First-principles data

DFT-r2SCAN run on Ir3Ni (I4/mmm, No. 139), (112)-oriented surface finished: H adsorption energy (r2SCAN) = -0.575 eV
DFT-r2SCAN run on AlTa2ZrC2 (P6_3/mmc, No. 194), (0001)-oriented surface, slab: large finished: H adsorption energy (r2SCAN) = -1.353 eV
DFT-r2SCAN run on Fe2MnGe3 (Cmmm, No. 65), (001)-oriented surface finished: H adsorption energy (r2SCAN) = -0.83 eV, N adsorption energy (r2SCAN) = -0.11 eV, r2SCAN-calculated ΔΔE_ads(H − N) = -0.73 eV
DFT-r2SCAN run on Ho2Co2SnC (Immm), (001) surface finished: H adsorption energy (r2SCAN) = -1.11 eV, ΔE_CO* (r2SCAN) = -1.98 eV, difference in adsorption energy (H minus CO) at the r2SCAN level = 0.87 eV
DFT-r2SCAN run on NiAs-type BiPt (P6_3/mmc, No. 194), (11-20)-oriented surface finished: H adsorption energy (r2SCAN) = -0.31 eV, S adsorption energy (r2SCAN) = -0.56 eV, r2SCAN-calculated ΔΔE_ads(H − S) = 0.25 eV
DFT-r2SCAN run on GaFe3B (C2/m, No. 12), (001)-oriented surface finished: H adsorption energy (r2SCAN) = -0.20 eV, O adsorption energy (r2SCAN) = -0.43 eV, r2SCAN-calculated ΔΔE_ads(H − O) = 0.23 eV
DFT-r2SCAN run on Co8MnY3 (R3m, No. 160), (0001)-oriented surface finished: H adsorption energy (r2SCAN) = -0.74 eV, N adsorption energy (r2SCAN) = -1.87 eV, r2SCAN-calculated ΔΔE_ads(H − N) = 1.14 eV
DFT-r2SCAN run on TiLiO2 (I4_1/amd, No. 141), (001)-oriented surface finished: H adsorption energy (r2SCAN) = -0.17 eV
DFT-r2SCAN run on Ni2LaAs2 (P4/nmm, No. 129), (112)-oriented surface, slab: large finished: H adsorption energy (r2SCAN) = -0.38 eV, Cl adsorption energy (r2SCAN) = -1.96 eV, r2SCAN-calculated ΔΔE_ads(H − Cl) = 1.58 eV
DFT-r2SCAN run on Heusler GaTaNi2, (110)-oriented surface finished: H adsorption energy (r2SCAN) = -0.85 eV
DFT-r2SCAN run on HgY3Te2 (Immm, No. 71), (103)-oriented surface finished: H adsorption energy (r2SCAN) = -0.34 eV
DFT-r2SCAN run on InNiAc (C2/m, No. 12), (100)-oriented surface, slab: large finished: H adsorption energy (r2SCAN) = -0.357 eV, ΔE_CO* (r2SCAN) = -0.74 eV, difference in adsorption energy (H minus CO) at the r2SCAN level = 0.39 eV
DFT-r2SCAN run on Zr3SiN (Cmcm, No. 63), (130)-oriented surface finished: H adsorption energy (r2SCAN) = -1.56 eV
DFT-r2SCAN run on Ni15O16 (R-3m, No. 166), (10-14)-oriented surface finished: H adsorption energy (r2SCAN) = -1.15 eV, S adsorption energy (r2SCAN) = 0.76 eV, r2SCAN-calculated ΔΔE_ads(H − S) = -1.91 eV
DFT-r2SCAN run on ε-Al8Fe5, (110)-oriented surface finished: H adsorption energy (r2SCAN) = -0.35 eV, ΔE_CH3* (r2SCAN) = 0.68 eV, difference in adsorption energy (H minus CH3) at the r2SCAN level = -1.03 eV
DFT-r2SCAN run on perovskite-type Rh3CeB, (100)-oriented surface finished: H adsorption energy (r2SCAN) = -0.96 eV, S adsorption energy (r2SCAN) = -2.975 eV, r2SCAN-calculated ΔΔE_ads(H − S) = 2.02 eV
DFT-r2SCAN run on InNb2C MAX phase, (0001)-oriented surface finished: H adsorption energy (r2SCAN) = -1.24 eV
DFT-r2SCAN run on NiCoTa4 (I422, No. 97), (211)-oriented surface finished: H adsorption energy (r2SCAN) = -1.12 eV, O adsorption energy (r2SCAN) = -2.93 eV, r2SCAN-calculated ΔΔE_ads(H − O) = 1.81 eV
DFT-r2SCAN run on Rh4La2CaGe3 (P-4m2, No. 115), (001)-oriented surface finished: H adsorption energy (r2SCAN) = -0.73 eV, S adsorption energy (r2SCAN) = -2.673 eV, r2SCAN-calculated ΔΔE_ads(H − S) = 1.95 eV
DFT-r2SCAN run on CdAg (Pm-3m, No. 221), (110)-oriented surface finished: H adsorption energy (r2SCAN) = 0.21 eV, S adsorption energy (r2SCAN) = -0.86 eV, r2SCAN-calculated ΔΔE_ads(H − S) = 1.08 eV
DFT-r2SCAN run on Ga5PdY (P4/mmm, No. 123), (112)-oriented surface finished: H adsorption energy (r2SCAN) = -0.06 eV, S adsorption energy (r2SCAN) = -1.79 eV, r2SCAN-calculated ΔΔE_ads(H − S) = 1.73 eV
DFT-r2SCAN run on RhBe (Pm-3m), (110) surface finished: H adsorption energy (r2SCAN) = -0.79 eV, S adsorption energy (r2SCAN) = -2.293 eV, r2SCAN-calculated ΔΔE_ads(H − S) = 1.51 eV
DFT-r2SCAN run on TaTi5C5 (C2/m, No. 12), (010)-oriented surface finished: H adsorption energy (r2SCAN) = -1.07 eV, Cl adsorption energy (r2SCAN) = -2.31 eV, r2SCAN-calculated ΔΔE_ads(H − Cl) = 1.24 eV
DFT-r2SCAN run on Ir3Rh2 (I4/mmm, No. 139), (105)-oriented surface finished: H adsorption energy (r2SCAN) = -0.57 eV, S adsorption energy (r2SCAN) = -2.483 eV, r2SCAN-calculated ΔΔE_ads(H − S) = 1.92 eV